Simulation summary

We ran DFT-PBEsol on Cs2 H6 Sn1 in Fm-3m, no. 225 and found that its electron effective mass is 0.41 m_e.